First-principles data

formula; system; theory; remark; lower bound of log₁₀(r_A/r_B) with A = Cu(111) and B = H-terminated cristobalite at 150 °C; lower bound of log₁₀(r_A/r_B) with A = Cu(111) and B = H-terminated cristobalite at 250 °C; lower bound of log₁₀(r_A/r_B) with A = Cu(111) and B = H-terminated cristobalite at 350 °C; log10 uptake-rate ratio Cu(111) / H-terminated cristobalite, upper limit, at 150 °C; log10 uptake-rate ratio Cu(111) / H-terminated cristobalite, upper limit, at 250 °C; log10 uptake-rate ratio Cu(111) / H-terminated cristobalite, upper limit, at 350 °C
bare Cu(111) versus α-cristobalite SiO2(101) with 4.9 Si-H per nm²; initial uptake of methoxo(methyl)bis(methylcyclopentadienyl)hafnium with no inhibitor, precursor gas at 10 Pa; transition-state theory on optB88-vdW//r²SCAN+rVV10 (no better than guessing on published processes); "r2SCAN+rVV10 missed its lab check on sticking probabilities; first steps on ideal surfaces, not a film's selectivity; the limits are for a further step that takes 1 s or no time; this approach missed its lab check on selectivity; uptake on Cu(111) may be too high"; 3.8; 3.2; 2.9; 18.6; 15.2; 12.9